Computed values

We ran PBEsol on rescaled r2SCAN geometries on the interstitial-interstitial H–N complex in cubic Al (space group Fm-3m) (108-site supercell) (remark: not checked against measurements; takes r2SCAN's k-mesh correction, which is too large for this functional; only an order of magnitude, with no vibrational entropy) and found that its log10 of the equilibrium pairing constant (the pairs' concentration over the product of the lone atoms', all per host atom, in dilute solution at 100 °C) is 2.4 and its log10 of the equilibrium pairing constant (the pairs' concentration over the product of the lone atoms', all per host atom, in dilute solution at 400 °C) is 1.8.
We ran DD-PBE0 on F-doped amorphous In-Ga-O (one F_O, In:Ga = 1:2) (at an O site originally bonded to Ga at 1.90 Å, Ga at 1.90 Å, Ga at 1.97 Å, In at 2.54 Å, Fermi level at the conduction band minimum, against ½F2 and ½O2) (remark: a learned potential made the glass; not checked against measurements; one site in one model; includes a lasting rearrangement of the glass) and found that its formation energy (charge -1) is 1.70 eV.
We ran PBE0-D3(BJ)//ωB97X-D3(BJ) on gaseous GaH(NMe2)2 (name: bis(dimethylamido)hydridogallium) (remark: not checked against measurements; the ion is at best metastable) and found that its adiabatic electron affinity is 0.02 eV and its anion vertical detachment energy is 1.15 eV.
When an O atom (bonded to C and Si) of intact adsorbed Si(nPr)(OMe)3 on dried amorphous SiO2 substrate with exposed, strained silicon sites and 1.4 × 10¹⁴ free OH groups per cm² (coverage 0.69 per nm²) is calculated with r2SCAN+rVV10 (remark: one small patch, and a learned potential made the glass; the surface is metastable, as it has a lower form), the bond length O-C is 1.42 Å, the bond length O-Si is 1.63 Å and the height above the adsorbate-free surface's top heavy atom is 1.5 Å.
When the etch step (*Ge)(*GeH)(*Si)Si(OH) + HF(g) → (*Ge)(*GeH)(*Si)SiF + H2O(g) (HF replacing OH) on Si0.5Ge0.5(100) with each Si–Ge dimer capped by OH at Si and H at Ge, alternating sides along the row (at the Si that starts bonded to O at 1.66, Si at 2.36, Ge at 2.40 and Ge at 2.47 Å, whose 1.66 Å bond breaks, 1.22 nm² cell) is calculated with r2SCAN+rVV10 (remark: this method missed its lab check on barriers; one random arrangement of the alloy), the activation barrier (from the adsorbed state) is 1.13 eV, the transition-state energy (relative to the separated reactants) is 0.43 eV and the reverse barrier (from the adsorbed products) is 1.18 eV.
When the reaction O-H* + HfCl4 → O-HfCl3* + HCl at a full inhibitor layer of (dimethylamino)trimethylsilane (bound by SiMe3(NMe2) + H* → SiC3H9* + C2H7N; 2.7 per nm²), less one molecule per cell, on amorphous Al2O3 film surface with an areal OH density of 7.2/nm² (1.11 nm² cell) is calculated with optB88-vdW//r2SCAN+rVV10 (remark: not checked against measurements; one patch of a glass that a learned potential made; the slab has a lower form), the transition-state energy (relative to the separated reactants) is -1.00 eV, the activation barrier (from the adsorbed state) is 0.89 eV, the shift of the transition-state energy by the inhibitor (inhibited less uninhibited surface, each at its best site) is 0.52 eV, the reaction energy (from the separated reactants to the adsorbed products) is -1.01 eV and the reaction energy (from the separated reactants to the separated products) is -1.02 eV.
We ran r2SCAN + spin-orbit coupling + Boltzmann transport with a constant mean free path on hexagonal CaCdSn (space group P-62m) (r2SCAN structure) (remark: the same calculation in r2SCAN missed its lab check; the mean Hall coefficient's sign depends on the scattering that is assumed) and found that its ordinary weak-field Hall coefficient at 295 K (negative if electron-like) (field along a) is -81.7 ×10⁻¹⁰ m³/C, its ordinary weak-field Hall coefficient at 295 K (negative if electron-like) (field along c) is -57.7 ×10⁻¹⁰ m³/C and its ordinary weak-field Hall coefficient at 295 K (negative if electron-like) (averaged over directions) is -73.7 ×10⁻¹⁰ m³/C.
When a copper-for-silicon substitution in zincblende CSi (neutral, 3 unpaired electrons, 1e20 defects/cm³) is calculated with HSE06 (partly with r2SCAN force constants) + T-matrix and Boltzmann transport (remark: the same calculation in r2SCAN missed its lab check; leaves out scattering by the defect's spin or reorientation; may not be converged in the phonon mesh; from a small supercell, whose images affect the defect strongly), the lattice thermal conductivity at 300 K (free paths limited by boundaries to 20 nm) is 30.3 W/(m K), the lattice thermal conductivity at 300 K (free paths limited by boundaries to 100 nm) is 65.5 W/(m K) and the lattice thermal conductivity at 300 K (free paths limited by boundaries to 1000 nm) is 110 W/(m K).